DFT results

formula & space group & functional & volume [Å³/atom] \\
\hline
MgSnN2 & P3m1 & PET-MAD-S 1.6 (machine-learned potential) & 14.1 \\